Calculated properties

Calculations on the reaction Ru(cod)(CO)3* → Ru(cod)(CO)2* + CO* on Ru(0001) precovered with 1.3 cod per nm² (1.59 nm² cell, cod: 1,5-cyclooctadiene) with harmonic transition-state theory on r2SCAN+rVV10//rev-vdW-DF2 (remark: the same calculation in rev-vdW-DF2 missed its lab check on clean surfaces' barriers; no saddle, as the path falls straight to the products; may be too fast, as any rise to the separated fragments isn't counted) yield a log10(reaction probability per collision from the gas) at 300 °C, site blocking by the layer ignored of 0.0. With harmonic transition-state theory on RPBE//rev-vdW-DF2, we obtain for the surface reaction HCOOH* → HCO* + OH* on Mo(110) precovered with 2.3 (EtCp)/nm² (1.75 nm² cell) (remark: any barrier to entering the layer is left out) a log10(reaction probability per collision from the gas) at 300 °C, site blocking by the layer ignored of -9.5. Calculations on the reaction Rh(hfac)(CO)2* → Rh(hfac)(CO)* + CO* on Rh(211) precovered with 5.6 CH3 per nm² (1.78 nm² cell, hfac: hexafluoroacetylacetonate) with harmonic transition-state theory on RPBE//rev-vdW-DF2 (remark: may be too fast, as any rise to the separated fragments isn't counted) yield a log10(reaction probability per collision from the gas) at 300 °C, site blocking by the layer ignored of -29.7.